Computed values

monoclinic Ag2 Co3 Cu1 (C2/m) by SevenNet-0 (machine-learned potential) (remark: doubtful: it relaxed to a cell whose proportions differ from the given one's by over 8%) => frequency of the lowest Γ-point optical mode (negative values denote imaginary frequencies) 48.57 1/cm
tetragonal Co1 Ni5 Pd1 Pt1 (P4/mmm) by PET-OMat-S (machine-learned potential) => frequency of the lowest Γ-point optical mode (negative values denote imaginary frequencies) 110.5 1/cm
tetragonal Au1 Cu1 Zr4 (I422) by SevenNet-l3i5 (machine-learned potential) => frequency of the lowest Γ-point optical mode (negative values denote imaginary frequencies) 56.81 1/cm
trigonal Bi2 Cs1 Ge2 K1 (P3m1) by DFT (PBEsol) => frequency of the lowest Γ-point optical mode (negative values denote imaginary frequencies) 28.37 1/cm
Nb7Ti (I4/mmm) by DFT (PBEsol) => frequency of the lowest Γ-point optical mode (negative values denote imaginary frequencies) 106.1 1/cm
orthorhombic B4 Co2 Ta1 (Immm) by SevenNet-0 (machine-learned potential) => frequency of the lowest Γ-point optical mode (negative values denote imaginary frequencies) 93.67 1/cm
AlSe, sheet, +1% biaxial strain in its plane by r2SCAN meta-GGA => frequency of the lowest Γ-point optical mode (negative values denote imaginary frequencies) 64.25 1/cm
Ti5Ru6Al (Immm) by DFT (PBEsol) => frequency of the lowest Γ-point optical mode (negative values denote imaginary frequencies) 140.1 1/cm
Zn2OS (Pmmn) by CHGNet 0.3.0 (machine-learned potential) => frequency of the lowest Γ-point optical mode (negative values denote imaginary frequencies) -140.0 1/cm
tetragonal Cu2 Ga2 Sr1 (P4/nmm) by r2SCAN meta-GGA => frequency of the lowest Γ-point optical mode (negative values denote imaginary frequencies) 34.36 1/cm
rhombohedral Al4 Fe2 Mn1 (R-3m) by PET-OMat-S (machine-learned potential) => frequency of the lowest Γ-point optical mode (negative values denote imaginary frequencies) 99.32 1/cm
cubic Ag2 Pb1 Sn3 (Pn-3m) by DFT (PBEsol) => frequency of the lowest Γ-point optical mode (negative values denote imaginary frequencies) 25.76 1/cm
orthorhombic Ir1 Mo1 O5 (Amm2) by PET-OMat-S (machine-learned potential) => frequency of the lowest Γ-point optical mode (negative values denote imaginary frequencies) 61.87 1/cm
orthorhombic ordered Hf0.25Ti0.75Ge (Pmmm) by PET-MAD-S 1.6 (machine-learned potential) => frequency of the lowest Γ-point optical mode (negative values denote imaginary frequencies) -54.31 1/cm
NaLiZnTe2 (I-4m2) by DFT-LDA => frequency of the lowest Γ-point optical mode (negative values denote imaginary frequencies) 55.83 1/cm
trigonal F1 Ir1 S1 (P3m1) by PET-MAD-S 1.6+D3(BJ) (machine-learned potential) => frequency of the lowest Γ-point optical mode (negative values denote imaginary frequencies) 231.2 1/cm
tetragonal Ag5 Cl4 H1 (I4/mmm) by DFT (PBEsol) => frequency of the lowest Γ-point optical mode (negative values denote imaginary frequencies) -420.7 1/cm
tetragonal Al1 Pt12 Si3 (P4/mmm) by DFT (PBEsol) => frequency of the lowest Γ-point optical mode (negative values denote imaginary frequencies) -54.35 1/cm
BaNiPdP4 (I-4m2) by SevenNet-l3i5 (machine-learned potential) => frequency of the lowest Γ-point optical mode (negative values denote imaginary frequencies) 69.60 1/cm
cubic Hf1 Li1 Rh1 Sn1 (F-43m) by DFT (PBEsol) => frequency of the lowest Γ-point optical mode (negative values denote imaginary frequencies) 156.0 1/cm, mean high-frequency relative permittivity 17.12, mean long-wavelength refractive index 4.137, double refraction (ne − no) 0.000
Ba2ZrSnO6 (P4/mmm) by rigid-ion Morse (force field) => frequency of the lowest Γ-point optical mode (negative values denote imaginary frequencies) 96.56 1/cm
orthorhombic Ba1 Nb6 O16 (Amm2) by MACE-MPA-0 (machine-learned potential) => frequency of the lowest Γ-point optical mode (negative values denote imaginary frequencies) -266.9 1/cm
monoclinic Cl4 Cs2 O2 U1 (C2/m), biaxially strained by +2.25% in the (001) plane by r2SCAN meta-GGA => frequency of the lowest Γ-point optical mode (negative values denote imaginary frequencies) 36.75 1/cm, mean high-frequency relative permittivity 2.713, mean long-wavelength refractive index 1.647 [observed: unstrained Cl4 Cs2 O2 U1 (C2/m): refractive index 1.687 (at 589 nm, greatest principal value)]
ZrCoNi6 (P4/mmm) by DFT (PBEsol) => frequency of the lowest Γ-point optical mode (negative values denote imaginary frequencies) 136.8 1/cm